DFT results

Formula	Symmetry	Functional	Result
Ca₂CoNi₃Ge₄	P-4m2	r2SCAN meta-GGA	logarithmic volume derivative of the magnetic moment 1.94; modulus of hydrostatic compression 103 GPa
TaNi4Pt	F-43m	r2SCAN meta-GGA	density of states at the Fermi level with spin-orbit coupling 0.59 per eV per atom; cohesive energy including spin-orbit coupling 5.54 eV atom⁻¹
CuAg₂ZnGa	Imm2	r2SCAN meta-GGA	D(EF) 0.26 per eV per atom
Zr₅GeSb₃	P6₃/mcm	r2SCAN meta-GGA	mean net atomic charge of Zr from Bader analysis 1.19 e; mean net atomic charge of Ge from Bader analysis -1.33 e; mean net atomic charge of Sb from Bader analysis -1.54 e
Rb₅InI₆	C2/m	r²SCAN+rVV10	occupied I 5p band center relative to the valence band maximum -1.43 eV
BaSrMgS₃	Pnma	r²SCAN+rVV10	electron effective mass along b 0.35 m₀; electron mass parallel to the a-axis 0.61 m₀; electron effective mass along [001] 0.77 m₀
V2AlB6	P6/mmm	r2SCAN meta-GGA	elastic stiffness C11 625 GPa; elastic stiffness C12 113 GPa; elastic stiffness C13 84.5 GPa; elastic stiffness C33 383 GPa; elastic stiffness C44 168 GPa
Ni₁₅RhGe₄	P4/mmm	r2SCAN meta-GGA	magnetization 0.27 T; electron spin polarisation at εF -59 %
PaPuO₆	I4/m	r2SCAN meta-GGA	electron effective mass in the ab plane 6.0 m₀
PdAu₄In₂	Cmmm	r2SCAN meta-GGA	elastic stiffness C44 21.2 GPa; elastic stiffness C55 34.8 GPa; elastic stiffness C66 32.0 GPa
Sc₄As₃Te	Cmmm	r2SCAN meta-GGA	mean net atomic charge of Sc from Bader analysis 1.65 e; mean net atomic charge of As from Bader analysis -1.76 e; mean net atomic charge of Te from Bader analysis -1.32 e
Ni₂Al	Pnma	r2SCAN meta-GGA	mean net atomic charge of Ni from Bader analysis -0.99 e; mean net atomic charge of Al from Bader analysis 1.97 e